According to PBE0-D3(BJ) on r²SCAN+rVV10 geometries, the reaction Si-O + NH3 → Si-NH2 + H-O of one molecule with one Si-O bond in amorphous SiO2 of ordinary density, built by bond switching (at one 1.61 Å bond picked as typical, with the attacked Si bonded to 4 O, and the leaving O to 2 Si at an angle of 132° to the bond) (remark: the glass is a bond-switching model) has a calculated gap of the cell at Γ (before the molecule comes) of 8.31 eV and a calculated gap of the cell at Γ (with the molecule beside it, before it reacts) of 6.60 eV.
At the r²SCAN+rVV10 level, the reaction Si-N + H2 → Si-H + H-N of one molecule with one Si-N bond in hydrogenated amorphous silicon nitride (SiN:H) with 20% H (modelled as Si44N62H26) (at one 1.71 Å bond picked as typical, with the attacked Si bonded to 4 N, and the leaving N to 3 Si at angles of 117° and 126° to the bond) (remark: the glass is a bond-switching model; the attacked bond doesn't fully break) shows a calculated gap of the cell at Γ (at the transition state) of 3.84 eV and a calculated gap of the cell at Γ (in the product) of 3.85 eV.
According to PBE0-D3(BJ) on r²SCAN+rVV10 geometries, the reaction Zn-O + H2O → Zn-OH + H-O of one molecule with one Zn-O bond in a-Zn2SiO4 (one site picked for a low TS, d(Zn–O) = 1.93 Å, CN(attacked Zn) = 4 O, CN(leaving O) = 1 Si + 2 Zn, angles to the bond at O = 107°, 117°) (remark: a learned potential made the glass; the attacked bond doesn't fully break) has a calculated gap of the cell at Γ (at the transition state) of 4.91 eV and a calculated gap of the cell at Γ (in the product) of 4.93 eV.
At the r²SCAN+rVV10 level, the reaction P=O + HF → P(F)-OH of one molecule with one P=O bond in borophosphosilicate glass (BPSG) with 3 B and 2 P atoms per 14 Si atoms (Si28B6P4O75 cell) (single site picked for low TS energy, d(P=O) = 1.45 Å, attacked P coordination 4 O, double-bond O coordination 1 P) (remark: the glass is a bond-switching model; the highest of 2 saddles; a higher saddle may lie on the way) shows a calculated gap of the cell at Γ (at the transition state) of 5.70 eV.
According to PBE0-D3(BJ) on r²SCAN+rVV10 geometries, the reaction Si-O + NH3 → Si-NH2 + H-O of one molecule with one Si-O bond in amorphous phosphosilicate with a 1:8 phosphorus-to-silicon atom ratio (represented by Si32P4O74) (scission of a representative 1.62 Å bond, with 4 O around the attacked silicon and 2 Si subtending 131° at the leaving oxygen) (remark: the glass is a bond-switching model) has a calculated gap of the cell at Γ (before the molecule comes) of 7.79 eV, a calculated gap of the cell at Γ (with the molecule beside it, before it reacts) of 6.50 eV, a calculated gap of the cell at Γ (at the transition state) of 6.79 eV and a calculated gap of the cell at Γ (in the product) of 7.24 eV.
At the PBE0-D3(BJ) on r²SCAN+rVV10 geometries level, the reaction Si-O + HF → Si-F + H-O of one molecule with one Si-O bond in a-MgSiO3 (at a representative 1.7 Å Si–O bond, with the attacked Si coordinated by 4 O, and the leaving O by 2 Si and 1 Mg at 110° and 111° to that bond) (remark: a learned potential made the glass; the search may have missed a lower form) shows a calculated gap of the cell at Γ (in the product) of 6.11 eV.
At the PBE0-D3(BJ) on r²SCAN+rVV10 geometries level, the reaction Al-N + NH3 → Al-NH2 + H-N of one molecule with one Al-N bond in a-AlN (for one 1.9 Å bond chosen as representative, with 4 N around the Al under attack and 4 Al around the leaving N, at 112°, 116° and 121° to the bond) (remark: a learned potential made the glass) shows a calculated gap of the cell at Γ (before the molecule comes) of 4.45 eV and a calculated gap of the cell at Γ (with the molecule beside it, before it reacts) of 4.40 eV.
According to PBE0-D3(BJ) on r²SCAN+rVV10 geometries, the reaction Si-N + H2O → Si-OH + H-N of one molecule with one Si-N bond in a-Hf2Si2O5N2 (attack on Si bonded to 3 O and 1 N, at one 1.69 Å bond chosen for a low-energy TS, the leaving N linked to 1 Si and 3 Hf with angles of 95°, 97° and 138° to that bond) (remark: a learned potential made the glass) has a calculated gap of the cell at Γ (before the molecule comes) of 4.96 eV and a calculated gap of the cell at Γ (with the molecule beside it, before it reacts) of 4.98 eV.
According to PBE0-D3(BJ) on r²SCAN+rVV10 geometries, the reaction Zn-O + HF → Zn-F + H-O of one molecule with one Zn-O bond in a-InGaZnO4 (at one 1.97 Å bond picked as typical, with the attacked Zn bonded to 5 O, and the leaving O to 1 Ga, 1 Zn and 1 In at angles of 99° and 126° to the bond) (remark: a learned potential made the glass) has a calculated gap of the cell at Γ (before the molecule comes) of 3.24 eV.
According to PBE0-D3(BJ) on r²SCAN+rVV10 geometries, the reaction Si-O + HF → Si-F + H-O of one molecule with one Si-O bond in methyl-terminated OSG (SiCOH) with Me/Si = 1.0 (Si22C22O33H66 cell) (representative scissile bond of 1.63 Å, attacked Si center bearing 3 O and 1 C, departing O 2-fold coordinated by Si with a bond angle of 133°) (remark: the glass is a bond-switching model) has a calculated gap of the cell at Γ (before the molecule comes) of 7.60 eV, a calculated gap of the cell at Γ (with the molecule beside it, before it reacts) of 7.67 eV, a calculated gap of the cell at Γ (at the transition state) of 7.65 eV and a calculated gap of the cell at Γ (in the product) of 7.59 eV.
At the PBE0-D3(BJ) on r²SCAN+rVV10 geometries level, the reaction Si-H + NH3 → Si-NH2 + H2 of one molecule with one Si-H bond in hydrogenated amorphous silicon carbide (SiC:H) with 42% H (modelled as Si40C44H60) (at one 1.49 Å bond picked for a low transition state, with the attacked Si bonded to 1 H and 3 C, and the leaving H to 1 Si) (remark: the glass is a bond-switching model) shows a calculated gap of the cell at Γ (before the molecule comes) of 4.32 eV, a calculated gap of the cell at Γ (with the molecule beside it, before it reacts) of 4.33 eV and a calculated gap of the cell at Γ (in the product) of 4.34 eV.
At the PBE0-D3(BJ) on r²SCAN+rVV10 geometries level, the reaction Hf-O + HF → Hf-F + H-O of one molecule with one Hf-O bond in a-HfAl2O5 (for one representative 2.29 Å Hf–O bond, attacked Hf coordinated by 7 O, leaving O by 3 Hf, at 94° and 103° to the breaking bond) (remark: a learned potential made the glass) shows a calculated gap of the cell at Γ (before the molecule comes) of 6.43 eV.
According to PBE0-D3(BJ) on r²SCAN+rVV10 geometries, the reaction Si-CH3 + H2 → Si-H + CH4 of one molecule with one Si-CH3 bond in a-SiCN:H with 39 at.% H (modeled as Si36N22C28H54) (for one representative 1.87 Å Si–C bond, attacked Si coordinated by 2 N and 2 C, leaving C by 3 H and 1 Si, at 107°, 111° and 115° to the breaking bond) (remark: the glass is a bond-switching model) has a calculated gap of the cell at Γ (before the molecule comes) of 5.41 eV, a calculated gap of the cell at Γ (with the molecule beside it, before it reacts) of 5.41 eV, a calculated gap of the cell at Γ (at the transition state) of 5.37 eV and a calculated gap of the cell at Γ (in the product) of 5.41 eV.
At the r²SCAN+rVV10 level, the reaction Si-C + H2O → Si-OH + H-C of one molecule with one Si-C bond in hybrid organosilica glass (SiCOH) with CH2 substituted for one in four bridging oxygens (simulation cell Si32C16O48H32) (scission of one 1.87 Å bond chosen for its low-energy product, with 2 O and 2 C around the attacked silicon and 2 H and 2 Si around the leaving carbon, whose other bonds lie 107°, 111° and 116° from it) (remark: the glass is a bond-switching model) shows a calculated gap of the cell at Γ (before the molecule comes) of 5.43 eV, a calculated gap of the cell at Γ (with the molecule beside it, before it reacts) of 5.44 eV, a calculated gap of the cell at Γ (at the transition state) of 5.38 eV and a calculated gap of the cell at Γ (in the product) of 5.58 eV.
According to r²SCAN+rVV10, the reaction Si-N + HBr → Si-Br + H-N of one molecule with one Si-N bond in a-Si2N2O (one reaction site chosen for its low-lying saddle point, scissile bond 1.72 Å, target Si with a first shell of 1 O and 3 N, leaving N shared by 3 Si at 87° and 122° to the scissile bond) (remark: a learned potential made the glass; the attacked bond doesn't fully break) has a calculated gap of the cell at Γ (in the product) of 3.19 eV.
At the PBE0-D3(BJ) on r²SCAN+rVV10 geometries level, the reaction Y-O + H2O → Y-OH + H-O of one molecule with one Y-O bond in a-Y2O3 (at one 2.18 Å bond picked as typical, with the attacked Y bonded to 6 O, and the leaving O to 5 Y at angles of 85°, 103°, 118° and 150° to the bond) (remark: a learned potential made the glass) shows a calculated gap of the cell at Γ (before the molecule comes) of 6.05 eV.
At the PBE0-D3(BJ) on r²SCAN+rVV10 geometries level, the reaction Ca-O + H2O → Ca-OH + H-O of one molecule with one Ca-O bond in a-CaMgSi2O6 (at one 2.24 Å bond picked for a low transition state, with the attacked Ca bonded to 5 O, and the leaving O to 1 Si, 1 Mg and 1 Ca at angles of 99° and 107° to the bond) (remark: a learned potential made the glass) shows a calculated gap of the cell at Γ (before the molecule comes) of 6.59 eV and a calculated gap of the cell at Γ (with the molecule beside it, before it reacts) of 6.67 eV.
At the PBE0-D3(BJ) on r²SCAN+rVV10 geometries level, the reaction Si-H + H2O → Si-OH + H2 of one molecule with one Si-H bond in amorphous H12Si108 (a-Si:H, 10 at.% H) (at one 1.49 Å bond picked as typical, with the attacked Si bonded to H at 1.49, H at 1.49, Si at 2.30 and Si at 2.30 Å, and the leaving H to 1 Si) (remark: a learned potential made the glass) shows a calculated gap of the cell at Γ (before the molecule comes) of 2.33 eV, a calculated gap of the cell at Γ (with the molecule beside it, before it reacts) of 2.35 eV, a calculated gap of the cell at Γ (at the transition state) of 2.28 eV and a calculated gap of the cell at Γ (in the product) of 2.33 eV.
At the PBE0-D3(BJ) on r²SCAN+rVV10 geometries level, the reaction Al-O + NH3 → Al-NH2 + H-O of one molecule with one Al-O bond in a-Al2O3 (scissile bond of 1.75 Å chosen to give a low-energy product, attacked Al center 4-fold coordinated by O, departing O 2-fold by Al with a bond angle of 141°) (remark: a learned potential made the glass) shows a calculated gap of the cell at Γ (before the molecule comes) of 6.23 eV.
At the PBE0-D3(BJ) on r²SCAN+rVV10 geometries level, the reaction Si-O + HF → Si-F + H-O of one molecule with one Si-O bond in borosilicate glass with four B to 15 Si (modelled as Si30B8O72) (at one 1.63 Å bond picked as typical, with the attacked Si bonded to 4 O, and the leaving O to 2 Si at an angle of 126° to the bond) (remark: the glass is a bond-switching model) shows a calculated gap of the cell at Γ (before the molecule comes) of 8.24 eV, a calculated gap of the cell at Γ (with the molecule beside it, before it reacts) of 8.22 eV and a calculated gap of the cell at Γ (in the product) of 8.23 eV.
According to PBE0-D3(BJ) on r²SCAN+rVV10 geometries, the reaction Si-O + H2 → Si-H + H-O of one molecule with one Si-O bond in 7 at.% F-doped silica glass (SiOF) modeled as Si36F8O68 (scissile bond of 1.63 Å chosen to give a low-energy product, attacked Si center 4-fold coordinated by O, departing O 2-fold by Si with a bond angle of 123°) (remark: the glass is a bond-switching model) has a calculated gap of the cell at Γ (before the molecule comes) of 8.41 eV, a calculated gap of the cell at Γ (with the molecule beside it, before it reacts) of 8.46 eV, a calculated gap of the cell at Γ (at the transition state) of 8.26 eV and a calculated gap of the cell at Γ (in the product) of 8.25 eV.
According to PBE0-D3(BJ) on r²SCAN+rVV10 geometries, the reaction Si-H + HF → Si-F + H2 of one molecule with one Si-H bond in amorphous silicon nitride with excess silicon and 13 at.% incorporated H (SiN:H, simulated as Si52N56H16) (for a single site chosen for its low-energy transition state, bond length 1.47 Å, the Si under attack bound to 1 H and 3 N and the departing H to 1 Si) (remark: the glass is a bond-switching model; the highest of 2 saddles; the H passes by way of another atom) has a calculated gap of the cell at Γ (at the transition state) of 4.12 eV.
According to PBE0-D3(BJ) on r²SCAN+rVV10 geometries, the reaction Si-N + H2 → Si-H + H-N of one molecule with one Si-N bond in SiBCN glass (H atomic fraction 8%, model stoichiometry Si28B24N54C8H10) (single representative site, r(Si–N) = 1.77 Å, 4 N on the attacked Si, 1 B + 2 Si on the leaving N, angles to the bond 110°/130°) (remark: the glass is a bond-switching model; this glass's gap and easiest reactions may be those of defects; the highest of 2 saddles; the attacked bond doesn't fully break) has a calculated gap of the cell at Γ (at the transition state) of 3.89 eV.
According to PBE0-D3(BJ) on r²SCAN+rVV10 geometries, the reaction Si-O + CH3OH → Si-OCH3 + H-O of one molecule with one Si-O bond in OSG (SiCOH) with two methyl groups per three Si atoms (modeled as Si27C18O45H54) (local geometry of one site selected for a low transition state: Si–O 1.63 Å, Si–O–Si 134°, 4 O nearest neighbours at the attacked Si, 2 Si at the leaving O) (remark: the glass is a bond-switching model) has a calculated gap of the cell at Γ (before the molecule comes) of 7.97 eV, a calculated gap of the cell at Γ (with the molecule beside it, before it reacts) of 6.79 eV, a calculated gap of the cell at Γ (at the transition state) of 7.60 eV and a calculated gap of the cell at Γ (in the product) of 7.84 eV.
At the PBE0-D3(BJ) on r²SCAN+rVV10 geometries level, the reaction Si-OH + HF → Si-F + H2O of one molecule with one Si-OH bond in SiO2 (amorphous, Si:OH = 6:1, model formula Si36O75H6) (at a representative 1.61 Å Si–O bond, with the attacked Si coordinated by 4 O, and the leaving O by 1 H and 1 Si at 124° to that bond) (remark: the glass is a bond-switching model; the highest of 2 saddles) shows a calculated gap of the cell at Γ (at the transition state) of 8.18 eV.
At the PBE0-D3(BJ) on r²SCAN+rVV10 geometries level, the reaction Si-CH3 + H2 → Si-H + CH4 of one molecule with one Si-CH3 bond in organosilicate glass (SiCOH) with one methyl group to three Si (modelled as Si30C10O55H30) (at one 1.83 Å bond picked for a low transition state, with the attacked Si bonded to 3 O and 1 C, and the leaving C to 3 H and 1 Si at angles of 107°, 112° and 113° to the bond) (remark: the glass is a bond-switching model) shows a calculated gap of the cell at Γ (before the molecule comes) of 8.00 eV, a calculated gap of the cell at Γ (with the molecule beside it, before it reacts) of 8.08 eV, a calculated gap of the cell at Γ (at the transition state) of 6.65 eV and a calculated gap of the cell at Γ (in the product) of 8.06 eV.
According to PBE0-D3(BJ) on r²SCAN+rVV10 geometries, the reaction Ga-O + H2O → Ga-OH + H-O of one molecule with one Ga-O bond in a-Ga2O3 (scissile bond of 1.79 Å chosen to give a low-energy product, attacked Ga center 4-fold coordinated by O, departing O 2-fold by Ga with a bond angle of 103°) (remark: a learned potential made the glass; the attacked bond doesn't fully break) has a calculated gap of the cell at Γ (at the transition state) of 4.46 eV and a calculated gap of the cell at Γ (in the product) of 4.43 eV.
At the PBE0-D3(BJ) on r²SCAN+rVV10 geometries level, the reaction Al-O + NH3 → Al-NH2 + H-O of one molecule with one Al-O bond in amorphous Zr2Al2O7 (at one 1.85 Å bond picked for a low transition state, with the attacked Al bonded to 5 O, and the leaving O to 1 Al and 3 Zr at angles of 91°, 101° and 110° to the bond) (remark: a learned potential made the glass; the attacked bond doesn't fully break) shows a calculated gap of the cell at Γ (at the transition state) of 5.56 eV and a calculated gap of the cell at Γ (in the product) of 5.76 eV.
At the r²SCAN+rVV10 level, the reaction Ti-O + HF → Ti-F + H-O of one molecule with one Ti-O bond in a-TiO2 (local geometry of one site selected for a low transition state: Ti–O 1.78 Å, Ti–O–Ti 131°, 5 O nearest neighbours at the attacked Ti, 2 Ti at the leaving O) (remark: a learned potential made the glass) shows a calculated gap of the cell at Γ (before the molecule comes) of 3.00 eV and a calculated gap of the cell at Γ (with the molecule beside it, before it reacts) of 2.98 eV.
At the r²SCAN+rVV10 level, the reaction Ta-N + HF → Ta-F + H-N of one molecule with one Ta-N bond in a-Ta3N5 (for one representative 1.91 Å Ta–N bond, attacked Ta coordinated by 5 N, leaving N by 3 Ta, at 118° and 127° to the breaking bond) (remark: a learned potential made the glass; the molecule splits at another bond first; the attacked bond doesn't fully break) shows a calculated gap of the cell at Γ (in the product) of 1.61 eV.
At the PBE0-D3(BJ) on r²SCAN+rVV10 geometries level, the reaction La-O + H2O → La-OH + H-O of one molecule with one La-O bond in a-LaAlO3 (at one 2.5 Å bond chosen for a low-lying TS, where the attacked La has 6 O neighbors and the leaving O has 1 Al and 3 La, at 91°, 111° and 141° to the bond) (remark: a learned potential made the glass; the attacked bond doesn't fully break) shows a calculated gap of the cell at Γ (at the transition state) of 6.18 eV and a calculated gap of the cell at Γ (in the product) of 6.13 eV.
At the PBE0-D3(BJ) on r²SCAN+rVV10 geometries level, the reaction Ti-O + H2O → Ti-OH + H-O of one molecule with one Ti-O bond in a-TiSi2O6 (breaking one 2.18 Å bond picked so that both TS and product lie low in energy, where the target Ti has 6 bonds to O and the outgoing O has 3 to Ti, the breaking one meeting the others at 92° and 98°) (remark: a learned potential made the glass) shows a calculated gap of the cell at Γ (before the molecule comes) of 5.79 eV, a calculated gap of the cell at Γ (with the molecule beside it, before it reacts) of 5.60 eV, a calculated gap of the cell at Γ (at the transition state) of 5.97 eV and a calculated gap of the cell at Γ (in the product) of 5.89 eV.